β-Si3N4(0001) with 6.0 NH2 and 6.0 NH per nm², band of the symmetric N-H stretch of hydrogen-bonded NH2 bonded to Si (the higher in wavenumber of 2 such; 2 modes per cell) at the reacting site after the step N-MoF5* + NH3 → N-MoF4(NH2)* + HF (earlier: MoF6 binds at N-H and loses F as HF; one surface proton had also moved), 1.5 nm² cell
functional: DFT-PBEsol
remark: not checked against measurements; the product may have lower forms
per-cell infrared absorption intensity for light polarized normal to the surface: 12 km/mol

orthorhombic barium palladium boride (BaPd₄B) (space group Pnma), relaxed using the r2SCAN functional, b the shortest axis and c the longest
functional: PBEsol + Boltzmann transport with a constant relaxation time
remark: the same calculation in r2SCAN missed its lab check on Hall coefficients for a constant mean free path; the mean Hall coefficient's sign depends on the scattering that is assumed; so anisotropic that a polycrystal's value can lie far from the mean
weak-field ordinary Hall coefficient at 295 K with the magnetic field along the a axis: 10.4 ×10⁻¹⁰ m³/C
initial slope dρ_H/dB of the ordinary Hall resistivity for B ∥ b at 295 K (negative if electron-like): -4.26 ×10⁻¹⁰ m³/C
RH (ordinary, B → 0, B ∥ c, T = 295 K, negative if electron-like): -7.87 ×10⁻¹⁰ m³/C
low-field ordinary Hall constant at 295 K, averaged over field directions (positive if hole-like): -0.583 ×10⁻¹⁰ m³/C